transition-state theory on r²SCAN+rVV10 run on compacted SiO2 glass, one Xe atom, at one supercell's bottleneck, ringed by 7 Si and 7 O atoms and centred 1.89 Å from the nearest atom of the empty host, with a closest Xe–O contact of 2.73 Å (remark: not checked against measurements; the glass is a bond-switching model; uncertain by an order of magnitude or more; a real film may be far more permeable) finished: base-10 logarithm of the gas permeability of that cell in mol/(m·s·Pa) at 25 °C in the dilute limit = -92.4, base-10 logarithm of the gas permeability of that cell in mol/(m·s·Pa) at 200 °C in the dilute limit = -63.7, base-10 logarithm of the gas permeability of that cell in mol/(m·s·Pa) at 400 °C in the dilute limit = -49.1, base-10 logarithm of the gas permeability of that cell in mol/(m·s·Pa) at 900 °C in the dilute limit = -34.4